We ran r²SCAN on a complex of silicon at the arsenic position and tin at the gallium position in zinc-blende gallium monoarsenide (net charge 0 e) (remark: such values missed their lab check, which had only other elements; one k-point can split like atoms by about 0.3 eV) and found that its initial-state Ga 2p core-level binding-energy shift relative to the perfect crystal, averaged over 3 atoms 3.0 Å from the defect center is -0.42 eV.
We ran r²SCAN on a complex of lithium at the gallium position and titanium at the gallium position in monoclinic gallium sesquioxide (q = -1, 6-fold coordinated Ga site, host Ga–O bond lengths 1.94–2.07 Å) (remark: such values missed their lab check, which had only other elements) and found that its Ga 2p binding energy shift relative to defect-free bulk in the initial-state approximation (single atom 2.7 Å from the defect centre) is -0.44 eV, its Ga 2p binding energy shift relative to defect-free bulk in the initial-state approximation (single atom 4.0 Å from the defect centre) is -0.58 eV, its Ga 2p binding energy shift relative to defect-free bulk in the initial-state approximation (single atom 4.1 Å from the defect centre) is -0.58 eV, its Ga 2p binding energy shift relative to defect-free bulk in the initial-state approximation (single atom 4.4 Å from the defect centre) is -0.70 eV and its Ga 2p binding energy shift relative to defect-free bulk in the initial-state approximation (single atom 4.7 Å from the defect centre) is -0.17 eV.
We ran r²SCAN on a complex of scandium at the gallium position and a nitrogen self-interstitial in hexagonal gallium mononitride (net charge -1 e) (remark: such values missed their lab check, which had only other elements) and found that its Ga 2p binding energy shift relative to defect-free bulk in the initial-state approximation (single atom 2.4 Å from the defect centre) is -0.73 eV, its Ga 2p binding energy shift relative to defect-free bulk in the initial-state approximation (single atom 2.6 Å from the defect centre) is -0.72 eV, its Ga 2p binding energy shift relative to defect-free bulk in the initial-state approximation (single atom 2.8 Å from the defect centre) is -0.61 eV, its Ga 2p binding energy shift relative to defect-free bulk in the initial-state approximation (single atom 3.0 Å from the defect centre) is -0.48 eV, its Ga 2p binding energy shift relative to defect-free bulk in the initial-state approximation (single atom 3.9 Å from the defect centre) is -0.29 eV and its Ga 2p binding energy shift relative to defect-free bulk in the initial-state approximation (single atom 4.1 Å from the defect centre) is -0.38 eV.